DFT results

Cu2O5Y2(100) surface in C2/m, 5.7 Å slab
functional: r2SCAN meta-GGA
average nearest-neighbor distance: 1.976 Å
film thickness t from the outermost nuclear positions: 4.230 Å
shortest interatomic distance: 1.882 Å

Pt4Ni3Ga in I4/mmm, (100) surface, 7.7 Å film
functional: DFT (PBEsol)
average nearest-neighbor distance: 2.557 Å
film thickness t from the outermost nuclear positions: 6.034 Å
shortest interatomic distance: 2.525 Å

GaNiYb(001) surface in Pnma, 11.0 Å slab
functional: r2SCAN meta-GGA
average nearest-neighbor distance: 2.554 Å
film thickness t from the outermost nuclear positions: 9.908 Å
shortest interatomic distance: 2.362 Å

NaAsS2 in C2/c, (100) surface, 13.2 Å film
functional: HSE06 hybrid DFT
average nearest-neighbor distance: 2.364 Å
film thickness t from the outermost nuclear positions: 12.72 Å
shortest interatomic distance: 2.210 Å

CaLa2Cu3 in P4/mmm, (110) surface, 10.0 Å film
functional: r2SCAN meta-GGA
average nearest-neighbor distance: 2.899 Å
film thickness t from the outermost nuclear positions: 8.025 Å
shortest interatomic distance: 2.858 Å

Cr2S4Zr, slab model of the (001) surface, around 11 Å in thickness, indices relative to the ordered structure's axes, outermost S exchanged for O
functional: DFT (PBEsol)
average nearest-neighbor distance: 2.172 Å
vertical height h between the lowest and highest atoms: 8.907 Å
nearest-neighbour separation between a substitutional atom and the host film: 1.965 Å

PdTa3(010) surface in Cmmm, 11.0 Å slab
functional: r2SCAN meta-GGA
average nearest-neighbor distance: 2.769 Å
film thickness t from the outermost nuclear positions: 8.925 Å
shortest interatomic distance: 2.744 Å

CoHfSi(100) surface in I4/mmm, 3.7 Å slab
functional: r2SCAN meta-GGA
average nearest-neighbor distance: 2.403 Å
film thickness t from the outermost nuclear positions: 2.203 Å
shortest interatomic distance: 2.336 Å

AuC2SV4(11-20) surface in P-6m2, 7.5 Å slab
functional: r2SCAN meta-GGA
average nearest-neighbor distance: 2.104 Å
film thickness t from the outermost nuclear positions: 7.041 Å
shortest interatomic distance: 1.891 Å

O3Tb2(0001) surface in P-3m1, 11.5 Å slab
functional: DFT (PBEsol)
average nearest-neighbor distance: 2.273 Å
film thickness t from the outermost nuclear positions: 9.883 Å
shortest interatomic distance: 2.203 Å

Al3Ga2Zn2(100) surface in C2/m, 22.8 Å slab
functional: r2SCAN meta-GGA
average nearest-neighbor distance: 2.718 Å
film thickness t from the outermost nuclear positions: 22.25 Å
shortest interatomic distance: 2.681 Å

cattierite (CoS2), (001) surface, 5.4 Å slab
functional: DFT (PBEsol)
average nearest-neighbor distance: 2.171 Å
film thickness t from the outermost nuclear positions: 3.974 Å
shortest interatomic distance: 2.158 Å